Calculated properties

| Crystal | Space group | Case | Method | Remark | Result |
|---|---|---|---|---|---|
| Sn_n cluster (n = 4) on silylated α-cristobalite SiO₂(101) (OSiMe3 coverage 2.4 nm⁻², OH coverage 2.4 nm⁻²) | - | unreacted with the surface | HSE06+D3(BJ)//r2SCAN+rVV10 | the same calculation in r2SCAN+rVV10 missed its lab check; may include a change of the surface itself | energy of the heaped or upright form less the flat-lying form -0.20 eV |
| InAl₃As₄ | P4̄3m, #215 | point defect B_As, an ordered alloy | r2SCAN with HSE06 band edges | not converged with the cell's size | transition level above valence band (-1/-2) 0.80 eV; transition level below conduction band (-1/-2) 1.35 eV |
| otherwise H-covered 4H-SiC(000-1) with bilayer steps | - | reaction H(g) + CH3* → CH4(g) (abstraction by a radical) at a surface Si atom at a step's edge, a neighbouring Si bears H, 2.62 nm² cell | ωB97M-V//r2SCAN+rVV10 with a CCSD(T) cluster correction | not checked against measurements | adsorption energy before reaction (negative if bound) -0.01 eV; reaction energy (from the separated reactants to the separated products) -0.98 eV; reaction energy (from the separated reactants to the adsorbed products, before desorption) -1.14 eV; desorption energy of the gaseous product 0.16 eV |
| clean Pd(111) | - | surface Pd atom (bonded to H and 9 Pd; level with the adsorbate-free surface's top heavy atom; one of 6 alike) beside reacted GeH4 (split into GeH (on Pd) and 3 × H (on Pd)), coverage 0.95 per nm² | r2SCAN+rVV10 | other products may be lower | bond length Pd-H 1.79 Å; shortest bond length Pd-Pd 2.69 Å; longest bond length Pd-Pd 2.81 Å |